DFT results

r2SCAN+D3(BJ) predicts that Sb substituting for Sn (next to 3 S and 3 Se) in SnGeSSe3 in P3m1 (16.7% Sb) has an a of 3.674 Å, a c of 24.41 Å, an average of the 6 shortest interatomic distances from the doping site of 2.667 Å and a volume change per atom of 0.222 %.
DFT (r2SCAN) predicts that Mo_{Cu} in rhombohedral LaCuO3 (1 out of 8) has an a of 5.567 Å, a c of 13.29 Å, an average of the 6 shortest interatomic distances from the doping site of 1.901 Å and a volume change per atom of 3.781 %.